Calculated properties

We ran r²SCAN on an O atom (bonded to 2 In, 1 Ga and 1 Zn; 3.52 Å from the defect) at interstitial H (charge +1; as a hydroxyl; nearest metals Ga at 2.5 Å, In at 2.8 Å, In at 2.9 Å, In at 3.0 Å and In at 3.0 Å) in amorphous InGaZnO4 of low density (4.75 g/cm³) (remark: not checked against measurements; a learned potential made the glass; includes a lasting rearrangement of the glass; without the cell's charged background, about 0.2 eV higher per unit of positive charge; with the core hole its sign may differ) and found that its initial-state O 1s binding-energy shift (relative to its element's mean in the defect-free film) is 0.02 eV and its initial-state O 1s binding-energy shift (relative to the same atom without the defect) is -0.15 eV.